Calculated properties

1. Nb<sub>3</sub>Li<sub>3</sub>TeO<sub>12</sub> (P1, No. 1): r2SCAN shear modulus 85 GPa, tensile modulus 206 GPa
2. Ni<sub>3</sub>Cu<sub>2</sub>Li<sub>5</sub>O<sub>10</sub> (P-1, No. 2): r2SCAN shear modulus 80 GPa, tensile modulus 201 GPa
3. Nb2VC2 (R-3m): r2SCAN shear modulus 143 GPa, tensile modulus 360 GPa
4. thorium monoselenide (P4/nmm, No. 129): r2SCAN shear modulus 28 GPa, tensile modulus 76 GPa
5. hexagonal Pd2Ge (P-62m): r2SCAN shear modulus 43 GPa, tensile modulus 118 GPa
6. Mo<sub>5</sub>Ta<sub>3</sub> (Immm, No. 71): r2SCAN shear modulus 110 GPa, tensile modulus 289 GPa
7. TaBa<sub>2</sub>N<sub>3</sub> (C2/c, No. 15): r2SCAN shear modulus 31 GPa, tensile modulus 81 GPa
8. LuOF (P21/c): r2SCAN shear modulus 62 GPa, tensile modulus 163 GPa